First-principles data

tetragonal Ca₆MgCd₃Ga₂ (I4mm) by HSE06 → electronic DOS in a window of about ±0.4 eV centered on the Fermi energy 0.519 states/eV per atom
FeCoGa2 (C2/m) by HSE06 (remark: doubtful: it relaxed to a cell whose proportions differ from the given one's by over 8%) → electronic DOS in a window of about ±0.4 eV centered on the Fermi energy 0.265 states/eV per atom, near-E_F spin polarization -28.63 %, largest on-site spin moment 2.786 Bohr magnetons
orthorhombic HfRu₂TiO₈ (Cmm2), at the lattice parameters of HfZr₂TiO₈ by PBEsol → electronic DOS in a window of about ±0.4 eV centered on the Fermi energy 0.543 states/eV per atom
tetragonal CrAl₃ (I4/mmm) by PBEsol+SOC → electronic DOS in a window of about ±0.4 eV centered on the Fermi energy 0.464 states/eV per atom, largest on-site spin moment 1.968 Bohr magnetons, maximum on-site orbital magnetic moment (absolute value) 0.012 Bohr magnetons
tetragonal Nb₄SiGe₃Se₄ (I4̄2m) by LDA → electronic DOS in a window of about ±0.4 eV centered on the Fermi energy 0.475 states/eV per atom
A15 Mo₃Al (Pm3̄n) by LDA → electronic DOS in a window of about ±0.4 eV centered on the Fermi energy 0.421 states/eV per atom
TiMo2Ni9 (Fmmm) by r²SCAN → electronic DOS in a window of about ±0.4 eV centered on the Fermi energy 0.651 states/eV per atom
tetragonal Co₂NbV (P4/mmm) by r²SCAN → electronic DOS in a window of about ±0.4 eV centered on the Fermi energy 1.108 states/eV per atom, largest normal-mode wavenumber at the simulation cell's Brillouin-zone center 302.4 cm-1, CoV–CoNb mixing energy (P4/mmm endmembers as reference) 22.25 meV/atom
orthorhombic Sc₃HfZr₂Ru₆ (Immm) by optB86b-vdW → electronic DOS in a window of about ±0.4 eV centered on the Fermi energy 0.525 states/eV per atom
MgIn3O (Pm-3m) by r²SCAN+rVV10 → electronic DOS in a window of about ±0.4 eV centered on the Fermi energy 0.456 states/eV per atom
orthorhombic WIn₂BiO₈ (Cmmm) by LDA → electronic DOS in a window of about ±0.4 eV centered on the Fermi energy 0.109 states/eV per atom
tetragonal Ta₂WMo (P4/mmm) by WC → electronic DOS in a window of about ±0.4 eV centered on the Fermi energy 0.757 states/eV per atom
orthorhombic Ti₆Nb₃NiPd₂ (Cmmm) by r²SCAN → electronic DOS in a window of about ±0.4 eV centered on the Fermi energy 0.992 states/eV per atom, largest normal-mode wavenumber at the simulation cell's Brillouin-zone center 264.5 cm-1, Ti₂NbPd–Ti₂NbNi mixing energy (P4/mmm endmembers as reference) 9.551 meV/atom
monoclinic Lu₂Pt₂Al (C2/m) by r²SCAN+SOC → electronic DOS in a window of about ±0.4 eV centered on the Fermi energy 0.586 states/eV per atom
tetragonal VMo₃Cu₄Al₄ (I4mm), 16 GPa by LDA → electronic DOS in a window of about ±0.4 eV centered on the Fermi energy 0.489 states/eV per atom
monoclinic Sc₆P₃TeSe₂ (C2/m), at the lattice parameters of Sc₆As₃TeSe₂ by r²SCAN+D3(BJ)-ATM+SOC → electronic DOS in a window of about ±0.4 eV centered on the Fermi energy 0.426 states/eV per atom
tetragonal Ti₃Fe₂Ni (P4/mmm) by r²SCAN+rVV10 → electronic DOS in a window of about ±0.4 eV centered on the Fermi energy 0.785 states/eV per atom
Ta5VSe4 (Cmmm) by HISS (remark: doubtful) → electronic DOS in a window of about ±0.4 eV centered on the Fermi energy 0.351 states/eV per atom
orthorhombic ZrMoTe₄ (Pmmn) by r²SCAN+rVV10 → electronic DOS in a window of about ±0.4 eV centered on the Fermi energy 0.620 states/eV per atom
monoclinic Ba₆CoNi₂Ge₃ (Cm) by PBEsol → electronic DOS in a window of about ±0.4 eV centered on the Fermi energy 0.936 states/eV per atom, near-E_F spin polarization -9.05 %, largest normal-mode wavenumber at the simulation cell's Brillouin-zone center 206.7 cm-1, Ba₂NiGe–Ba₂CoGe mixing energy (R3m endmembers as reference) 0.685 meV/atom
Sn7Ge4Si (P3m1) by OFR2 → electronic DOS in a window of about ±0.4 eV centered on the Fermi energy 0.109 states/eV per atom
La2W4SiGe3C2 (I4mm) by LDA → electronic DOS in a window of about ±0.4 eV centered on the Fermi energy 0.477 states/eV per atom
cubic NbAgCo₄ (F4̄3m) by BEEF-vdW → electronic DOS in a window of about ±0.4 eV centered on the Fermi energy 1.265 states/eV per atom, near-E_F spin polarization -55.44 %, largest on-site spin moment 1.253 Bohr magnetons
orthorhombic Mg₃Y₆Al₂In (Immm) by LDA → electronic DOS in a window of about ±0.4 eV centered on the Fermi energy 0.625 states/eV per atom
tetragonal Ta₃IrNi₂ (P4/mmm) by SOGGA → electronic DOS in a window of about ±0.4 eV centered on the Fermi energy 0.893 states/eV per atom
monoclinic Sc₄TiVPd₆ (C2/m) by PBEsol → electronic DOS in a window of about ±0.4 eV centered on the Fermi energy 0.918 states/eV per atom, near-E_F spin polarization 12.39 %, polycrystalline shear modulus in the Voigt-Reuss-Hill approximation 28.56 GPa, Young's modulus E in the Hill approximation 79.85 GPa, largest normal-mode wavenumber at the simulation cell's Brillouin-zone center 250.9 cm-1, largest on-site spin moment 2.353 Bohr magnetons
tetragonal Hf₄TaW₃Si₄ (I4̄2m), biaxially strained by -1.5% in the (001) plane by optB88-vdW (remark: doubtful) → electronic DOS in a window of about ±0.4 eV centered on the Fermi energy 0.444 states/eV per atom
rhombohedral Ge₂Si₃C₂ (R3m), 4 GPa by SCAN+rVV10 → electronic DOS in a window of about ±0.4 eV centered on the Fermi energy 0.138 states/eV per atom
tetragonal Nb₂WMo (P4/mmm) by r²SCAN+SOC → electronic DOS in a window of about ±0.4 eV centered on the Fermi energy 0.686 states/eV per atom
cubic CoNi₃Mn₄ (Im3̄m) by PBEsol → electronic DOS in a window of about ±0.4 eV centered on the Fermi energy 0.753 states/eV per atom, near-E_F spin polarization -0.49 %, polycrystalline shear modulus in the Voigt-Reuss-Hill approximation 85.95 GPa, Young's modulus E in the Hill approximation 222.5 GPa, largest normal-mode wavenumber at the simulation cell's Brillouin-zone center 293.3 cm-1, largest on-site spin moment 3.353 Bohr magnetons
Al2TeSe (C2) by AM05 → electronic DOS in a window of about ±0.4 eV centered on the Fermi energy 0.401 states/eV per atom
tetragonal SrLa₂InN (P4/mmm) by LDA → electronic DOS in a window of about ±0.4 eV centered on the Fermi energy 0.644 states/eV per atom